GeSnSeTe (P4/mmm)
functional: GGA-PBE
theoretical E_g: 0.0 eV

Ga3P2N (Cc)
functional: r²SCAN
cell volume per atom: 17 Å3/atom

Sn2BiNbO6 (Pmm2)
functional: r²SCAN+rVV10
E_f: -1.7 eV/atom

ScBN2 (P3m1), on the lattice of AlBN2
functional: r²SCAN
electron effective mass m*: 1.86 m0

FePtB2 (Amm2)
functional: GGA-PBEsol
magnetic moment: 0.3 μB per atom

Zn2SeTe (R3m), +1.5% biaxial strain in the (0001) plane, other dimensions held
functional: GGA-PBEsol
remark: without LO-TO splitting
maximum zone-center phonon frequency (no LO-TO splitting): 206 cm^-1

K6TaNbO16 (C2), -2% biaxial strain in the (001) plane
functional: GGA-PBE
maximum first-shell bond length around tantalum: 2.073 angstrom
strain along the (001) plane normal: 1.925 %

MgCd2O3 (Imm2)
functional: GGA-PBE
mass density: 5.391 g/cc
avg. NN distance r_NN: 2.071 angstrom
length of lattice vector a: 3.475 angstrom
cell length b: 10.55 angstrom
cell length c: 4.995 angstrom
average distance from the Cd site to its 4 nearest neighbors: 2.229 angstrom

NiMo (Pm-3m)
functional: GGA-PBE
remark: doubtful: the cell is unstable against strain in DFT
C11: 110.8 GPa
C12: 292.1 GPa
C44: 82.07 GPa

PbSnO2, two-dimensional (2D) nanosheet, -0.75% uniaxial strain along a shortest lattice vector
functional: revPBE
remark: doubtful
CBM depth below vacuum: 3.0 eV

ScBiO2Te (I4mm)
functional: r²SCAN
remark: doubtful: it includes the strain energy of another functional's geometry
E_f: -2.0 eV/atom

HfWO5 (I4mm)
functional: GLLB-SC
theoretical E_g: 3.4 eV